At the WC level, a (010)-cut slab of Ru3Ga2Al (thickness ≈ 13 Å, indexed as {110} in the underlying cubic cell, Si substituted for the outermost Ga) shows a work function of 4.73 eV. At the HSE level, the (11-20) surface plane of Ag6Cu (space group R-3m, rhombohedral) (d_slab = 7.1 Å) shows a work function of 4.05 eV. At the r²SCAN level, the (11-20) surface plane of Ni2AuSn2 (space group P3m1, trigonal) (d_slab = 8.5 Å) shows a work function of 4.66 eV. At the r2SCAN+SOC level, the (110) surface plane of Pd4Te (space group P-42_1c, tetragonal) (d_slab = 7.6 Å) shows a work function of 4.47 eV. According to LDA, the (10-10) surface plane of Mg3IrCu2 (space group P-3m1, trigonal) (d_slab = 7.6 Å) has a work function of 3.61 eV. At the r2SCAN+SOC level, the (010) surface plane of Ba3Sr2Pd (space group Immm, orthorhombic) (d_slab = 9.3 Å) shows a work function of 2.42 eV. According to r²SCAN, the (10-10) surface plane of TaMo5 (space group P-3m1, trigonal) (d_slab = 11.6 Å) has a work function of 3.97 eV. At the HSE level, the (100) surface of EuC2 (space group I4/mmm) (5.7 Å film) shows a work function of 3.26 eV. At the r²SCAN level, a freestanding sheet of PtV2S6 (space group C2/m, monoclinic) (1-layer slab) shows a work function of 5.65 eV. According to HSE, the (11-20) surface plane of CoPdGe2Si2 (space group R3m, rhombohedral) (d_slab = 5.9 Å) has a work function of 4.84 eV. According to HISS, a freestanding sheet of MoVS3Se (space group Pm, monoclinic) (1-layer slab) (remark: doubtful) has a work function of 6.20 eV. At the GGA-PBEsol level, a (100) film of CaAu2Si2 (about 11 Å thick, with Cu for the outermost Au) shows a work function of 4.17 eV. According to r2SCAN+D3(BJ), a freestanding sheet of TaW4S8Se2 (space group Cm, monoclinic) (2 layers thick) has a work function of 5.73 eV. According to vdW-DF3-opt1, a (100)-cut slab of CaMg2Cu4 (film thickness ~8 Å, plane indexed on the ordered lattice, Au replacing the outermost Cu atoms) has a work function of 4.36 eV. According to TM, Sb(Ti) in a sheet of HfZrTi2S8 (sublattice concentration 1/6) (remark: doubtful) has a work function of 5.97 eV. According to r2SCAN+D3(BJ)-ATM, the (11-20) surface plane of Cu6Al (space group R-3m, rhombohedral) (d_slab = 3.9 Å) has a work function of 4.53 eV. According to WC, the (100) surface of Sc2In3GaN6 (space group C2/m) (14.4 Å film) has a work function of 3.82 eV. At the MS1 level, the (110) surface plane of NiCu2Zn3 (space group P4/mmm, tetragonal) (d_slab = 5.6 Å) shows a work function of 4.39 eV. According to GGA-PBEsol, the (001) surface plane of CaInF6 (space group Fm-3m, cubic) (d_slab = 17.2 Å) has a work function of 9.70 eV. According to HSE, the (101) surface of YScAg4 (space group P4/mmm) (10.0 Å film) has a work function of 4.13 eV. At the r²SCAN level, the (001) surface plane of MgIn8 (space group I4/mmm, tetragonal) (d_slab = 9.8 Å) shows a work function of 3.97 eV. At the GGA-PBEsol level, the (110) surface plane of CoCu2Al2 (space group I4mm, tetragonal) (d_slab = 6.3 Å) shows a work function of 4.80 eV. At the r²SCAN level, a (100) film of SrCu2As2 (about 11 Å thick (on the ordered crystal's own axes), with Ag for the outermost Cu) shows a work function of 3.92 eV. At the HSE level, Li(Ge) (3-fold site) in a sheet of Ge2SeTe (5.56% Li-doped) (remark: doubtful: the k-mesh, or the interpolation on it, may be too coarse) shows a work function of 4.51 eV.